First-principles data

formula	case	method	remark	result
F_i in amorphous InGaZnO4 with a low mass density of 5.24 g/cm³	site where it relaxes to a fluoride ion in the -1 charge state, d(F–In) = 2.20, 2.30, 2.60 Å, EF = EC, μ_F = ½E(F2)	HISS	a learned potential made the glass; not checked against measurements; one site in one model	E_f (q = -1) -3.79 eV
CH3C(CH2)N adsorbed on Al-terminated Al3Ta(110)	-	rev-vdW-DF2	this method missed its lab check	energy of formation from CH4(g), NH3(g) and H2(g) 2.21 eV
AlClI3 adspecies on the Al termination of CuAl2(001) (theta phase)	-	optB88-vdW//rev-vdW-DF2	the same calculation in rev-vdW-DF2 missed its lab check; an adsorbate has partly split; some starts fell apart, so it may be short-lived	formation energy relative to Al(s), HCl(g), HI(g) and H2(g) -6.71 eV
C2(ads) on CoSi2(111) with Si termination and a precoverage of 16.1 Si/nm²	1.12 nm² surface supercell	r2SCAN+rVV10//rev-vdW-DF2	the same calculation in rev-vdW-DF2 missed its lab check on clean surfaces	E_form using CH4 gas and H2 gas as references 5.50 eV; ΔΔE_ads vs. clean surface (positive = weaker binding) 1.10 eV
N* on Si-terminated TaSi2(10-12) (* = surface-bound atom)	-	rev-vdW-DF2	this method missed its lab check; the surface itself rearranges	E_form using NH3 gas and H2 gas as references -0.54 eV
CH3CH2CH adsorbed on Al-terminated Al3Ti(110)	-	r2SCAN+rVV10//rev-vdW-DF2	the same calculation in rev-vdW-DF2 missed its lab check	E_form using CH4 gas and H2 gas as references 2.38 eV
CF2 adsorbed on Ru(0001) with an C precoverage of 3.9 nm⁻²	1.02 nm² surface supercell	RPBE//rev-vdW-DF2	the same calculation in rev-vdW-DF2 missed its lab check on clean surfaces; the search may have missed a lower arrangement of the layer	energy of formation from HF(g), CH4(g) and H2(g) 2.85 eV; ΔΔE_ads vs. clean surface (positive = weaker binding) 0.11 eV
one added water molecule (whole or as two hydroxyls) in amorphous In-Ga-Zn oxide (In:Ga:Zn = 1:3:2)	at a site beside a void where it rests at charge 0 as two hydroxyls, with O bonded to Ga at 1.94 Å, In at 2.32 Å, and O bonded to Ga at 1.89 Å, In at 2.17 Å, Fermi level at the conduction band minimum, against water vapour	r2SCAN	a learned potential made the glass; not checked against measurements, and a related check on crystals missed; without dispersion; one site in one model	E_f (q = 0) -0.79 eV
adsorbed CH2 on Ir(111) with preadsorbed CH3 at 7.8 per nm²	1.03 nm² surface supercell	r2SCAN+rVV10//rev-vdW-DF2	the same calculation in rev-vdW-DF2 missed its lab check on clean surfaces; the layer rearranges into a higher form than its reference, and a lower one may exist; an adsorbed state may be short-lived	E_form using CH4 gas and H2 gas as references 1.48 eV; ΔΔE_ads vs. clean surface (positive = weaker binding) 0.83 eV
Rh(CH2CHCCH2)Cp adsorbed on Rh(111)	-	RPBE//rev-vdW-DF2	the same calculation in rev-vdW-DF2 missed its lab check	E_form (ref. Rh(s), CH4(g), H2(g)) 10.96 eV
OC(O)CC(O)CF2O adsorbed on Cu(111)	-	RPBE//rev-vdW-DF2	the same calculation in rev-vdW-DF2 missed its lab check	formation energy with H2O(g), CH4(g), HF(g) and H2(g) as reference species 11.52 eV
intact N2 molecule in the interstitial space of amorphous In–Ga–Zn oxide (In/Ga/Zn = 2/1/1)	site next to a void, relaxing at q = 0 to an N2 molecule with one N–In bond of 2.43 Å and no metal bond on the other N, Fermi level at the CBM, referenced to gas-phase N2	HSE06 (relaxed in HSE06)	a learned potential made the glass; not checked against measurements; without dispersion; one site in one model	E_f (q = 0) 2.14 eV